First-principles data

## bixbyite In2O3 [Ia-3], vanadium (V, which isn't a vacancy) on In's site, in its lowest form at each charge
DD-r2SCAN results
remark: not checked against measurements
lowest eigenvalue of the elastic dipole tensor in charge state +2, with the Fermi level at the VBM (positive for lattice expansion): -8.3 eV
intermediate principal value of the force dipole tensor (elastic dipole, positive for dilation of the crystal) in the +2 charge state, EF at the valence band top: -8.2 eV
maximum principal elastic dipole, charge +2, EF − E_VBM = 0 (positive for expansion): -4.4 eV

## argutite (GeO₂), interstitial Ga atom (Gaᵢ), lowest-energy structure on the migration pathway
DFT (r2SCAN) results
remark: a rival form or path lies close; not checked against measurements
lowest eigenvalue of the elastic dipole tensor in charge state +3, with the Fermi level at the VBM (positive for lattice expansion): 23.9 eV
intermediate principal value of the force dipole tensor (elastic dipole, positive for dilation of the crystal) in the +3 charge state, EF at the valence band top: 24.0 eV
maximum principal elastic dipole, charge +3, EF − E_VBM = 0 (positive for expansion): 42.3 eV

## monoclinic O₂Zr [P2₁/c], interstitial B atom (Bᵢ), lowest-energy structure on the migration pathway
DFT (r2SCAN) results
remark: a rival form or path lies close; not checked against measurements
lowest eigenvalue of the elastic dipole tensor in charge state +3, with the Fermi level at the VBM (positive for lattice expansion): -4.1 eV
intermediate principal value of the force dipole tensor (elastic dipole, positive for dilation of the crystal) in the +3 charge state, EF at the valence band top: 12.8 eV
maximum principal elastic dipole, charge +3, EF − E_VBM = 0 (positive for expansion): 16.7 eV

## monoclinic Ga₂O₃, interstitial C atom (Cᵢ), most favourable atomic arrangement for each defect charge
DD-r2SCAN results
remark: not checked against measurements
lowest eigenvalue of the elastic dipole tensor in charge state +4, with the Fermi level at the VBM (positive for lattice expansion): 7.8 eV
intermediate principal value of the force dipole tensor (elastic dipole, positive for dilation of the crystal) in the +4 charge state, EF at the valence band top: 19.4 eV
maximum principal elastic dipole, charge +4, EF − E_VBM = 0 (positive for expansion): 28.1 eV

## HfZrO4 [Pc], Cu on Hf's site, an ordered alloy, in its lowest form at each charge
hybrid DFT (HSE06) results
remark: not checked against measurements
lowest eigenvalue of the elastic dipole tensor in charge state -3, with the Fermi level at the VBM (positive for lattice expansion): 4.5 eV
intermediate principal value of the force dipole tensor (elastic dipole, positive for dilation of the crystal) in the -3 charge state, EF at the valence band top: 14.5 eV
maximum principal elastic dipole, charge -3, EF − E_VBM = 0 (positive for expansion): 16.7 eV

## β-N₄Si₃, Y replacing Si (Y_Si), most favourable atomic arrangement for each defect charge
DFT (r2SCAN) results
remark: the supercell may bias an open shell's anisotropy; not checked against measurements
lowest eigenvalue of the elastic dipole tensor in charge state +1, with the Fermi level at the VBM (positive for lattice expansion): 2.1 eV
intermediate principal value of the force dipole tensor (elastic dipole, positive for dilation of the crystal) in the +1 charge state, EF at the valence band top: 3.3 eV
maximum principal elastic dipole, charge +1, EF − E_VBM = 0 (positive for expansion): 31.8 eV

## alpha-Al₂O₃, interstitial In atom (Inᵢ), lowest-energy structure on the migration pathway
DFT (r2SCAN) results
remark: a rival form or path lies close; not checked against measurements
lowest eigenvalue of the elastic dipole tensor in charge state +1, with the Fermi level at the VBM (positive for lattice expansion): 37.5 eV
intermediate principal value of the force dipole tensor (elastic dipole, positive for dilation of the crystal) in the +1 charge state, EF at the valence band top: 42.1 eV
maximum principal elastic dipole, charge +1, EF − E_VBM = 0 (positive for expansion): 56.4 eV

## diamond (C), substitutional Cd (Cd_C), most favourable atomic arrangement for each defect charge
DFT (r2SCAN) results
lowest eigenvalue of the elastic dipole tensor in charge state -1, with the Fermi level at the VBM (positive for lattice expansion): 36.1 eV
intermediate principal value of the force dipole tensor (elastic dipole, positive for dilation of the crystal) in the -1 charge state, EF at the valence band top: 48.7 eV
maximum principal elastic dipole, charge -1, EF − E_VBM = 0 (positive for expansion): 48.7 eV

## GaInO₄Zn [P2/m], Re replacing Ga (Re_Ga), ordered cations, ground-state configuration in each charge state
DD-r2SCAN results
remark: the supercell may bias an open shell's anisotropy; not checked against measurements
lowest eigenvalue of the elastic dipole tensor in charge state +2, with the Fermi level at the VBM (positive for lattice expansion): 5.9 eV
intermediate principal value of the force dipole tensor (elastic dipole, positive for dilation of the crystal) in the +2 charge state, EF at the valence band top: 9.1 eV
maximum principal elastic dipole, charge +2, EF − E_VBM = 0 (positive for expansion): 17.9 eV

## o-HfO₂ [Pca2₁], Y replacing Hf (Y_Hf), most favourable atomic arrangement for each defect charge
DFT (r2SCAN) results
remark: not checked against measurements
lowest eigenvalue of the elastic dipole tensor in charge state -1, with the Fermi level at the VBM (positive for lattice expansion): 7.4 eV
intermediate principal value of the force dipole tensor (elastic dipole, positive for dilation of the crystal) in the -1 charge state, EF at the valence band top: 10.2 eV
maximum principal elastic dipole, charge -1, EF − E_VBM = 0 (positive for expansion): 13.6 eV

## α-quartz SiO2 [P3221], P on O's site, in its lowest form at each charge
hybrid DFT (HSE06) results
remark: the supercell may bias an open shell's anisotropy; not checked against measurements
lowest eigenvalue of the elastic dipole tensor in charge state 0 (positive for lattice expansion): 0.7 eV
intermediate eigenvalue of the elastic dipole tensor in charge state 0 (positive for lattice expansion): 3.2 eV
largest principal value of the elastic dipole tensor in charge state 0 (positive for lattice expansion): 10.3 eV

## 4H-CSi, Ni replacing Si (Ni_Si), most favourable atomic arrangement for each defect charge
DD-r2SCAN results
remark: not checked against measurements
lowest eigenvalue of the elastic dipole tensor in charge state 0 (positive for lattice expansion): -2.4 eV
intermediate eigenvalue of the elastic dipole tensor in charge state 0 (positive for lattice expansion): 5.0 eV
largest principal value of the elastic dipole tensor in charge state 0 (positive for lattice expansion): 5.7 eV

## Ru, Ge–vacancy pair (Ge_Ru–V_Ru), lowest-energy structure on the migration pathway
DFT-PBEsol results
remark: a rival form or path lies close; this method missed its lab check
minimum principal component of the elastic dipole tensor (positive = expansive): -8.5 eV
middle principal value of the elastic dipole tensor Pij (positive = expands the crystal): -7.6 eV
P1 (elastic dipole principal values ordered P1 ≥ P2 ≥ P3, positive for dilatation of the crystal): -4.0 eV

## CuAu-I ordered In₀.₅Ga₀.₅As, Ti replacing Ga (Ti_Ga), ordered phase of the alloy, minimum-energy defect configuration at each q
DD-r2SCAN results
remark: not checked against measurements
lowest eigenvalue of the elastic dipole tensor in charge state +1, with the Fermi level at the VBM (positive for lattice expansion): -0.7 eV
intermediate principal value of the force dipole tensor (elastic dipole, positive for dilation of the crystal) in the +1 charge state, EF at the valence band top: 3.3 eV
maximum principal elastic dipole, charge +1, EF − E_VBM = 0 (positive for expansion): 3.3 eV

## GaN, Cu replacing Ga (Cu_Ga), most favourable atomic arrangement for each defect charge
DD-r2SCAN results
remark: not checked against measurements
lowest eigenvalue of the elastic dipole tensor in charge state -1, with the Fermi level at the VBM (positive for lattice expansion): 1.7 eV
intermediate principal value of the force dipole tensor (elastic dipole, positive for dilation of the crystal) in the -1 charge state, EF at the valence band top: 2.3 eV
maximum principal elastic dipole, charge -1, EF − E_VBM = 0 (positive for expansion): 2.3 eV

## hexagonal La₂O₃, interstitial Zn atom (Znᵢ), lowest-energy structure on the migration pathway
hybrid DFT (HSE06) results
remark: not checked against measurements
lowest eigenvalue of the elastic dipole tensor in charge state 0 (positive for lattice expansion): 7.7 eV
intermediate eigenvalue of the elastic dipole tensor in charge state 0 (positive for lattice expansion): 11.7 eV
largest principal value of the elastic dipole tensor in charge state 0 (positive for lattice expansion): 13.5 eV

## sinoite (N₂OSi₂), Cu replacing Si (Cu_Si), most favourable atomic arrangement for each defect charge
DD-r2SCAN results
remark: the supercell may bias an open shell's anisotropy; not checked against measurements
lowest eigenvalue of the elastic dipole tensor in charge state -2, with the Fermi level at the VBM (positive for lattice expansion): 9.2 eV
intermediate principal value of the force dipole tensor (elastic dipole, positive for dilation of the crystal) in the -2 charge state, EF at the valence band top: 11.4 eV
maximum principal elastic dipole, charge -2, EF − E_VBM = 0 (positive for expansion): 19.1 eV

## khatyrkite (Al₂Cu), Zr replacing Al (Zr_Al)
DFT (r2SCAN) results
remark: not checked against measurements
minimum principal component of the elastic dipole tensor (positive = expansive): -0.2 eV
middle principal value of the elastic dipole tensor Pij (positive = expands the crystal): 4.2 eV
P1 (elastic dipole principal values ordered P1 ≥ P2 ≥ P3, positive for dilatation of the crystal): 12.4 eV

## anatase O₂Ti [I4₁/amd], Y replacing Ti complexed with an interstitial H atom (Y_Ti–Hᵢ), most favourable atomic arrangement for each defect charge
DFT (r2SCAN) results
remark: not checked against measurements
lowest eigenvalue of the elastic dipole tensor in charge state 0 (positive for lattice expansion): 17.8 eV
intermediate eigenvalue of the elastic dipole tensor in charge state 0 (positive for lattice expansion): 20.4 eV
largest principal value of the elastic dipole tensor in charge state 0 (positive for lattice expansion): 27.2 eV

## α-Ti [P6₃/mmc], lattice vacancy (V_Ti)
RPBE results
remark: the same calculation in PBEsol missed its lab check
minimum principal component of the elastic dipole tensor (positive = expansive): -5.4 eV
middle principal value of the elastic dipole tensor Pij (positive = expands the crystal): -3.8 eV
P1 (elastic dipole principal values ordered P1 ≥ P2 ≥ P3, positive for dilatation of the crystal): -3.8 eV

## AlN, Li replacing Al complexed with the N vacancy (Li_Al–V_N), most favourable atomic arrangement for each defect charge
DFT (r2SCAN) results
remark: not checked against measurements
lowest eigenvalue of the elastic dipole tensor in charge state +1, with the Fermi level at the VBM (positive for lattice expansion): 8.2 eV
intermediate principal value of the force dipole tensor (elastic dipole, positive for dilation of the crystal) in the +1 charge state, EF at the valence band top: 10.2 eV
maximum principal elastic dipole, charge +1, EF − E_VBM = 0 (positive for expansion): 13.3 eV

## rock salt CTi, O replacing C complexed with the C vacancy (O_C–V_C), lowest-energy structure on the migration pathway
RPBE results
remark: a rival form or path lies close; not checked against measurements
minimum principal component of the elastic dipole tensor (positive = expansive): 0.3 eV
middle principal value of the elastic dipole tensor Pij (positive = expands the crystal): 0.7 eV
P1 (elastic dipole principal values ordered P1 ≥ P2 ≥ P3, positive for dilatation of the crystal): 1.5 eV

## BN [F4̄3m], Ni replacing B (Ni_B), most favourable atomic arrangement for each defect charge
DFT (r2SCAN) results
remark: not checked against measurements
lowest eigenvalue of the elastic dipole tensor in charge state +1, with the Fermi level at the VBM (positive for lattice expansion): 14.4 eV
intermediate principal value of the force dipole tensor (elastic dipole, positive for dilation of the crystal) in the +1 charge state, EF at the valence band top: 22.5 eV
maximum principal elastic dipole, charge +1, EF − E_VBM = 0 (positive for expansion): 22.5 eV

## L12 Al₃Sc, Re replacing Al (Re_Al)
DFT (r2SCAN) results
remark: not checked against measurements
minimum principal component of the elastic dipole tensor (positive = expansive): -1.6 eV
middle principal value of the elastic dipole tensor Pij (positive = expands the crystal): -1.6 eV
P1 (elastic dipole principal values ordered P1 ≥ P2 ≥ P3, positive for dilatation of the crystal): 1.4 eV

## zircon (O₄SiZr), O vacancy complexed with an interstitial H atom (V_O–Hᵢ), most favourable atomic arrangement for each defect charge
DD-r2SCAN results
remark: not checked against measurements
lowest eigenvalue of the elastic dipole tensor in charge state -3, with the Fermi level at the VBM (positive for lattice expansion): 3.2 eV
intermediate principal value of the force dipole tensor (elastic dipole, positive for dilation of the crystal) in the -3 charge state, EF at the valence band top: 9.8 eV
maximum principal elastic dipole, charge -3, EF − E_VBM = 0 (positive for expansion): 16.9 eV

## AlAs, As vacancy complexed with an interstitial H atom (V_As–Hᵢ), most favourable atomic arrangement for each defect charge
hybrid DFT (HSE06) results
remark: not checked against measurements
lowest eigenvalue of the elastic dipole tensor in charge state -1, with the Fermi level at the VBM (positive for lattice expansion): -19.9 eV
intermediate principal value of the force dipole tensor (elastic dipole, positive for dilation of the crystal) in the -1 charge state, EF at the valence band top: -6.3 eV
maximum principal elastic dipole, charge -1, EF − E_VBM = 0 (positive for expansion): 0.6 eV

## Ta [Im3̄m], Mg–vacancy pair (Mg_Ta–V_Ta), lowest-energy structure on the migration pathway
DFT-PBEsol results
remark: a rival form or path lies close; this method missed its lab check
minimum principal component of the elastic dipole tensor (positive = expansive): -9.4 eV
middle principal value of the elastic dipole tensor Pij (positive = expands the crystal): -7.0 eV
P1 (elastic dipole principal values ordered P1 ≥ P2 ≥ P3, positive for dilatation of the crystal): -7.0 eV

## OZn, N replacing O complexed with the Zn vacancy (N_O–V_Zn), most favourable atomic arrangement for each defect charge
hybrid DFT (HSE06) results
remark: not checked against measurements
lowest eigenvalue of the elastic dipole tensor in charge state +1, with the Fermi level at the VBM (positive for lattice expansion): 11.6 eV
intermediate principal value of the force dipole tensor (elastic dipole, positive for dilation of the crystal) in the +1 charge state, EF at the valence band top: 12.6 eV
maximum principal elastic dipole, charge +1, EF − E_VBM = 0 (positive for expansion): 14.6 eV

## bixbyite O₃Sc₂, interstitial H atom (Hᵢ), most favourable atomic arrangement for each defect charge
DFT (r2SCAN) results
remark: not checked against measurements
lowest eigenvalue of the elastic dipole tensor in charge state +1, with the Fermi level at the VBM (positive for lattice expansion): 0.9 eV
intermediate principal value of the force dipole tensor (elastic dipole, positive for dilation of the crystal) in the +1 charge state, EF at the valence band top: 2.8 eV
maximum principal elastic dipole, charge +1, EF − E_VBM = 0 (positive for expansion): 5.0 eV

## NTi, Ta replacing Ti complexed with the Ti vacancy (Ta_Ti–V_Ti), lowest-energy structure on the migration pathway
DFT (r2SCAN) results
remark: not checked against measurements
minimum principal component of the elastic dipole tensor (positive = expansive): -1.5 eV
middle principal value of the elastic dipole tensor Pij (positive = expands the crystal): -1.1 eV
P1 (elastic dipole principal values ordered P1 ≥ P2 ≥ P3, positive for dilatation of the crystal): -0.6 eV

## W, Cu–vacancy pair (Cu_W–V_W), lowest-energy structure on the migration pathway
RPBE results
remark: the same calculation in PBEsol missed its lab check
minimum principal component of the elastic dipole tensor (positive = expansive): -15.9 eV
middle principal value of the elastic dipole tensor Pij (positive = expands the crystal): -14.4 eV
P1 (elastic dipole principal values ordered P1 ≥ P2 ≥ P3, positive for dilatation of the crystal): -14.4 eV

## B20 CoSi [P2₁3], Nb replacing Co (Nb_Co)
RPBE results
remark: not checked against measurements
minimum principal component of the elastic dipole tensor (positive = expansive): 16.5 eV
middle principal value of the elastic dipole tensor Pij (positive = expands the crystal): 16.5 eV
P1 (elastic dipole principal values ordered P1 ≥ P2 ≥ P3, positive for dilatation of the crystal): 20.7 eV